tetragonal AgIn<sub>4</sub>F<sub>12</sub> [No. 139]
functional: r²SCAN
resistivity times mean free path along worst axis: 55.2 ×10⁻¹⁶ Ω m²

orthorhombic AgZn<sub>3</sub>Ga [No. 63]
functional: r²SCAN
resistivity times mean free path along worst axis: 15.6 ×10⁻¹⁶ Ω m²

Al₈Cu₄Tm [I4/mmm]
functional: r²SCAN
resistivity times mean free path along worst axis: 17.9 ×10⁻¹⁶ Ω m²

tetragonal Au<sub>7</sub>ZnAl<sub>2</sub> [No. 139]
functional: r²SCAN
resistivity times mean free path along worst axis: 12.4 ×10⁻¹⁶ Ω m²

rhombohedral Ba<sub>8</sub>PdAu<sub>4</sub> [No. 166]
functional: r²SCAN
resistivity times mean free path along worst axis: 50.7 ×10⁻¹⁶ Ω m²

orthorhombic Zr<sub>3</sub>NbIn<sub>2</sub> [No. 65]
functional: r²SCAN
resistivity times mean free path along worst axis: 40.8 ×10⁻¹⁶ Ω m²

PtCu3 [I4/mmm]
functional: r²SCAN
resistivity times mean free path along worst axis: 13.8 ×10⁻¹⁶ Ω m²

triclinic AgZn<sub>2</sub>Ga<sub>4</sub> [No. 1]
functional: r²SCAN
resistivity times mean free path along worst axis: 19.9 ×10⁻¹⁶ Ω m²